B3LYP predicts that HfPb3Se9Zr2 in P3m1, trigonal (under 1 GPa) has a calculated electronic band gap of 1.2 eV.

PET-MAD-S 1.6 (machine-learned potential) gives AsCuLi2 in Fm-3m, cubic (remark: without LO-TO splitting) a maximum zone-center phonon frequency (no LO-TO splitting) of 391 cm^-1.